Calculated properties

Task: estimate the vdW-DF2 result for ZrCp(NMe₂)₃ on the bare (110) face of W (adsorbed as the whole molecule, 0.88 per square nanometre) (remark: partly dissociated, with a bond stretched by over 18%).
Answer: shortest bond length between an Zr atom of the adsorbate and an W atom of the surface 3.10 Å

Task: estimate the RPBE//rev-vdW-DF2 result for SiH₃CH₃* dissociation into SiH₂CH₃* and H* on the Si-terminated (112) surface of tetragonal WSi₂ with 16.9 preadsorbed F atoms per nm² (cell cross-section 1.24 nm^2) (remark: the layer has a lower arrangement that the search missed; the surface itself rearranges; counts from the reactant's rearranged layer; the top may be too high, as its layer is in a higher form than the reactant's; may include a further rebuilding of the surface).
Answer: transition-state level on the energy profile, with the gas-phase reactant as zero 2.57 eV

Task: estimate the optB86b-vdW on r²SCAN geometries result for iridium diffusing by the vacancy mechanism in cobalt disilicide [Fm3̄m] (substitutional on the Co site, paired with V_Co) (remark: the same calculation in r2SCAN missed its lab check; an upper bound).
Answer: E_a for diffusion at constant c_v 2.27 eV

Q: What does r²SCAN+rVV10 give for a substrate-free Hf₀.₅Zr₀.₅O₂ film 2 cation layers thick, cut parallel to the (111) plane of the non-polar Pbcn crystal (indices defined for lattice constants 4.9, 5.7, 5.2 Å, hafnium and zirconium occupying alternate planes, nothing adsorbed) (remark: not checked against measurements; it may have no barrier to the lower form; only metastable; the k-mesh can miss a band edge)?
A: The E_vac − E_VBM at the surface with the higher E_vac is 7.14 eV, the IE (lower-E_vac face) is 6.93 eV, the electron affinity E_ea of the termination with the higher vacuum energy is 2.84 eV and the electron affinity E_ea of the termination with the lower vacuum energy is 2.63 eV.

Q: What does PBEsol ΔSCF on r²SCAN geometries give for a W atom (bonded to 1 C at 2.03 Å, 1 O at 2.55 Å and 9 W at 2.65 to 3.19 Å; bonded to the added C; in the electrode's outer plane) at C on O's site (1.5 Å outside the electrode's outer plane) in a stack of monoclinic HfO2(010) between W(110) electrodes with 5.6 more O per nm² (remark: atoms' shifts narrowly missed their lab check; one small model of the interface)?
A: The Fermi-level-referenced W 4f7/2 binding energy (calibrated with one measured line) is 31.02 eV, the E_B(W 4f) − mean E_B(W 4f, defect-free electrode interior) is -0.12 eV, the initial-state contribution to the W 4f core-level shift relative to the mean line position inside the electrode without the defect is 0.00 eV and the contribution of final-state effects to the tungsten 4f XPS shift from the mean peak position inside the electrode of the defect-free system is -0.12 eV.

Q: What does B3LYP-D4/C-PCM give for the aqueous cleavage of the Si-P bond of SiF3-PH2 (a cluster model of phosphorus-doped silicon) by HF (1 M etchant, 3 more waters treated explicitly, associative channel) (remark: this method missed its lab check)?
A: The free-energy increase ΔG at 25 °C between the two states identified by ωB97M-V as setting the barrier is 32.1 kJ mol⁻¹.

Task: estimate the HISS result for a V_N–H pair near the Si₃N₄/GaN heterointerface on the polar faces (amorphous Si₃N₄ on GaN(0001) (Ga face), interface no. 1, 1.2 Å from the interface into the Si₃N₄) (remark: one site in one model; the passivant doesn't stay bonded at the defect; not checked against measurements).
Answer: E_b(H) at constant q = +2 (vs. free H atom, E_b > 0 means bound) 3.98 eV, H BE w.r.t. isolated atom (Fermi level at GaN VB maximum, positive = bound) 2.38 eV and E_b vs. free H atom (E_F = E_v + E_g/2 in GaN, > 0 if bound) 2.87 eV

Task: estimate the HSE06 result for a Si vacancy near the interface of SiO2 on Si0.75Ge0.25(001) strained to Si (3.5 Å into the Si0.75Ge0.25 from interface 1, at a site bonded to 1 Ge + 3 Si) (remark: one site in one model).
Answer: total spin magnetization in charge state +1 1 μB, shortest Si···Si separation across the vacancy, charge state +1 2.80 Å and largest local magnetic moment by Hirshfeld analysis, on Ge, charge state +1 0.42 μB

Q: What does rev-vdW-DF2 give for substitutional Zn at a site 2.3 Å below the Ru(101̄1) surface?
A: The height h of Zn above the top atoms of the bare surface is -2.34 Å, the off-centre displacement of the zinc atom is 0.06 Å, the closest zinc–ruthenium contact distance is 2.64 Å, the Bader effective charge of Zn is 0.33 e and the maximum relaxation distance of any host atom is 0.05 Å.

Q: What does PBEsol give for the polar Pca2₁ phase of HfO₂ with 6.25 cat.% In and compensating vacancies on 1.56% of O sites ((111) thin film, in-plane biaxial strain 0%, one Hf₃₀In₂O₆₃ quasirandom supercell, homogeneous ferroelectric switching along the polar/spacer layer-exchange path) (remark: not checked against measurements; another path to the same state is lower)?
A: The ΔE_sw (switching barrier) is 84.4 meV per formula unit.

Task: estimate the r2SCAN result for Mo dopant on the Si lattice site at the Shockley partial with 90° between its line and Burgers vector in silicon [Fd3̄m] (Burgers vector 1/6⟨112⟩, line along ⟨110⟩, glide plane (111), core structure: glide set, with the double-period reconstruction, one defect per 15.4 Å of line) (remark: this method missed its lab check).
Answer: defect–dislocation interaction energy, attraction counted as positive, Fermi energy 0.07 eV above the valence band edge 0.69 eV and defect–dislocation interaction energy, attraction counted as positive, Fermi energy 0.59 eV above the valence band edge 0.97 eV

Task: estimate the optB88-vdW//rev-vdW-DF2 result for AlH₂(CH₃)(ads) → AlH(CH₃)(ads) + H(ads) on Al/Cu-terminated θ-CuAl₂(101) (remark: this method puts whole depositions too far uphill).
Answer: reaction energy E_rxn, non-interacting separate adsorbates -0.06 eV

Q: What does HSE06 give for interstitial Na in 2H-MoS2 [P63/mmc] (with the pure elements as reservoirs) (remark: a lower state may be missing; not checked against measurements)?
A: The defect formation energy with E_F halfway between the VBM and CBM is -0.31 eV.

Q: What does DLPNO-CCSD(T)/CBS//B3LYP-D4 plus ωB97M-V/SMD solvation give for the aqueous cleavage of the Al-N bond of Al(OH)2(H2O)-NH2 (a cluster model of AlN) by water (3 further explicit waters, in pure water, hydrolysis) (remark: this method missed its lab check; the metal has fewer neighbors than in many solids, so may react far more easily than its film; the metal may hold too few waters; ωB97M-V's barriers on metals are below measured ones)?
A: The free energy of activation ΔG_act (25 °C, max. rise from reactants or any prior minimum) is 39.7 kJ mol⁻¹ and the log10 of the Eyring rate constant per bond (s⁻¹) in pure water at 25 °C is 5.8.

Task: estimate the r2SCAN result for Zr_Ru in a-Ru₅₀Ti₅₀ (averaged over sites) (remark: not checked against measurements; a learned potential made the glass; only 1 site gave a value; sites were chosen for an easy hop of the host's atom).
Answer: migration energy for exchange with a neighbouring Ru vacancy 0.27 eV

Task: estimate the HSE06 result for a boron–germanium defect pair (B(Si)–Ge(Si)) in 4H-silicon carbide (4H polytype, charge 0, spin 1/2, on the hexagonal site of Si and the hexagonal site of Si, about C1 symmetry, nucleus: Ge with 4 C at 1.96 to 1.98 Å, part of the defect, 3.66 Å from the atom with the most spin).
Answer: germanium-73 quadrupole coupling constant (QCC) -4.85 MHz, η 0.22 and site spin magnetisation (Voronoi-cell integration) 0.000 electrons

Q: What does r²SCAN+rVV10 give for the reaction H2S(g) → SH* + H* (dissociative adsorption; SH goes to the Ga atom and H to the As atom) at two bonded surface atoms (bare Ga and bare As) on clean (2×2)-reconstructed GaAs(111)A surface (periodic surface cell, 1.66 nm²) (remark: this method missed its lab check on barriers)?
A: The activation energy with respect to the adsorbed reactant is 0.65 eV, the TS energy vs. separated reactants is 0.20 eV and the activation energy of the reverse reaction is 0.88 eV.

Q: What does TASK on r²SCAN geometries give for α-Ga₂O₃ in space group R-3c with Zr on 1.56% of its Ga sites, N(Zr) = 6.5×10²⁰ cm⁻³ (periodically repeated neutral dopants, lattice constants fixed at the undoped r2SCAN values, no SOC) (remark: not checked against measurements)?
A: The Fermi level relative to the conduction band minimum of the undoped host at the same electron concentration with a jellium background is 0.825 eV.

Q: What does HSE06 on r²SCAN geometries give for an O atom (bonded to 1 In, 1 Ga and 1 Zn at 1.82 to 2.21 Å) in amorphous In-Ga-Zn oxide (In:Ga:Zn = 3:1:1) (defect-free, quenched sample 7) (remark: such values missed their lab check; a learned potential made the glass)?
A: The ¹⁷O quadrupole coupling constant (C_Q) is -4.70 MHz.

Q: What does DD-r²SCAN give for a beryllium–vacancy defect pair (Be(Ga)–V(O)) in beta-gallium oxide (CN(Ga site) = 6 O at 2.00 Å on average, CN(O site) = 3 Ga at 1.87 Å on average, total moment 1 μ_B in the 0 charge state and 0 μ_B in the -1 charge state, using the metastable structure of the 0 charge state) (remark: one charge is never the lowest (negative U); the host also self-traps holes; such values missed their lab check)?
A: The 0 K emission peak width (FWHM) for capture of a VBM hole by the -1 charge state is 0.54 eV.

Q: What does r²SCAN+rVV10 give for rock-salt BaO with 2 Mg for Ba in 16 formula units (one quasi-random cell, stress-free, space group Cm, pseudocubic axes a ≤ b ≤ c) (remark: not checked against measurements; includes local shifts around the defects)?
A: The polar displacement parallel to a averaged over barium sites is 0.084 Å, the mean Ba polar displacement ⟨u_b⟩ is 0.084 Å, the average polar shift of Ba in the c direction is 0.117 Å and the ionic polarisation using formal charges is 21.3 μC/cm².

Task: estimate the PBEsol on HSE06 geometries result for a vanadium atom occupying a silicon lattice site in zinc-blende Si₀.₅Ge₀.₅ (an ordered alloy, charge -1, spin 1, about Td symmetry, nucleus: Ge with 4 Si at 2.39 to 2.40 Å, 6.06 Å from the atom with the most spin, mean of 12 alike).
Answer: site spin magnetisation (Voronoi-cell integration) -0.002 electrons

Q: What does PBEsol give for the band of the antisymmetric Si-C stretch of CH3 bonded to Si (mixed with the skeletal bend at Si bonded to two C and two O; rock of CH3 bonded to Si; one mode per cell) at the reacting site after the step O-H* + SiMe3(OMe) → O-SiMe2(OMe)* + CH4 on a-SiO₂ terminated by OH at an areal density of 4.1 nm⁻² (supercell cross-section 1.5 nm²) (remark: such values missed their lab check in r2SCAN+rVV10; one small patch, and a learned potential made the glass; the product may have lower forms)?
A: The ν̃_harm is 806 1/cm.

Q: What does HSE06 give for a carbon–zinc defect pair (C(O)–Zn(In)) in bixbyite indium oxide [Ia3̄] (charge-state-specific ground-state geometry) (remark: not checked against measurements)?
A: The relaxation volume at charge +3, Fermi level at the top of the valence band is 12.6 Å^3, the relaxation volume in charge state +3 with the Fermi level at the conduction band minimum is 30.4 Å^3, the minimum dE_f/dε over defect orientations for biaxial tensile strain in the (001) plane, q = +3, E_F at the VBM is -194 meV/%, the upper bound over defect orientations of the formation energy change per unit tensile biaxial strain in the (001) plane, charge +3, Fermi level at VBM is -32 meV/%, the strain sensitivity of the defect formation energy under [110] uniaxial tensile stress, signed minimum over orientations (q = +3, Fermi level at VBM) is -93 meV/% and the upper limit over orientations of the formation energy vs. tensile strain slope, uniaxial stress along [110], charge +3, Fermi energy at the valence band edge is 8 meV/%.

Q: What does binary-encounter-Bethe (BEB) theory on G0W0 levels//ωB97X-D3(BJ) give for gaseous FeOCl (name: chlorooxoiron) (remark: not checked against measurements; a ground state's spin is unsure)?
A: The maximum total electron ionization cross section σ_max is 8.18 Å² and the position of the maximum in the electron ionisation cross-section is 88 eV.

Q: What does HSE06 give for a manganese atom occupying a zirconium lattice site in monoclinic zirconia [P2₁/c] (charge -1, spin 2, about C1 symmetry, nucleus: Zr with 7 O at 2.06 to 2.31 Å, 3.3 Å from the atom with the most spin) (remark: not checked against measurements)?
A: The ⁹¹Zr quadrupole coupling constant C_Q is -27.7 MHz and the η is 0.10.

Q: What does r2SCAN give for a gold atom occupying a silicon lattice site in ruthenium monosilicide [Pm3̄m]?
A: The net Bader charge of gold is -0.40 e, the local magnetic moment on Au is 0 μB, the Ω_rel is 6.6 Å^3, the nearest Au–Ru separation is 2.64 Å and the nearest Au–Si separation is 2.91 Å.

Q: What does HSE06 give for an As dangling bond (backed by two Ga and one In) near the interface of Al2O3 on In0.5Ga0.5As(110) (1.1 Å into the In0.5Ga0.5As from interface 2, the lower (110) face of In0.5Ga0.5As against Al2O3, total charge 0, reaction: As-H → bare As + H on a nearby anion) (remark: one path at one site in one model; an end point may not be fully relaxed; more than one step, with one saddle converged; the path dips below its start; not checked against measurements)?
A: The forward energy barrier is 0.91 eV.

Task: estimate the HSE06 result for In on Hf's site next to Zr on Hf's site in monoclinic HfO2 [P21/c] (charge 0, spin 1/2, about C1 symmetry, nucleus: Hf with 7 O at 2.07 to 2.18 Å, 2.07 Å from the atom with the most spin) (remark: the isotropic part lacks core polarization).
Answer: ¹⁷⁷Hf HFC principal value A_ii (lowest in magnitude) -20.7 MHz, ¹⁷⁷Hf principal hyperfine coupling constant (middle by magnitude) -22.6 MHz and ¹⁷⁷Hf HFC principal value A_ii (greatest in magnitude) -23.3 MHz

Q: What does r²SCAN+rVV10 give for the reaction Si-O + HBr → Si-Br + H-O of one molecule with one Si-O bond in carbon-doped oxide (SiCOH) with one CH3 for every three Si (amorphous Si₃₀C₁₀O₅₅H₃₀ model) (before gas exposure, at one 1.62 Å bond chosen for a low TS, where the attacked Si is 4-fold coordinated by O and the leaving O is 2-fold coordinated by Si with a bond angle of 122°) (remark: the glass is a bond-switching model)?
A: The net atomic charge on the attacked Si (Bader) is 3.26 e and the Bader charge on the leaving O atom is -1.63 e.

Task: estimate the r²SCAN on r²SCAN+rVV10 geometries result for a free-standing ZrO₂ slab (parent phase: polar orthorhombic Pca21, orientation: (100), cation layers: 6) (polar axis along c, 1×2 supercell, clean surfaces, 1 Be substituting for Zr in the second cation layer, 1 O vacancy, both per 51 Å² supercell) (remark: the same calculation in r2SCAN+rVV10 missed its lab check; the doped film is only metastable with the dopants in the middle; includes a rearrangement of a face with the dopants in the middle).
Answer: segregation energy of Be from the film's middle, negative if favorable -0.675 eV per Be

Q: What does r²SCAN molecular dynamics give for one impact of a neutral 25 eV Ar atom on β-Si₃N₄(0001) with 6.0 NH₂ and 6.0 NH groups per nm², Cl-substituted at 4.0 NH₂ sites per nm² (incidence along the normal, b = 0.53 Å to H at height 0.8 Å above the top and b = 0.93 Å to N at the top, aimed 0.1 Å from the highest Si atom, slab at 0 K, depths referenced to the host's highest atom, positive below, negative above) (remark: the total energy wasn't well conserved; one trajectory, not a mean)?
A: The slab kinetic energy at 1.2 fs is 0.00 eV, the slab kinetic energy at 7.1 fs is 0.00 eV, the slab kinetic energy at 13 fs is 0.03 eV, the slab kinetic energy at 18.9 fs is 1.11 eV, the slab kinetic energy at 24.8 fs is 4.30 eV and the slab kinetic energy at 26.3 fs is 5.30 eV.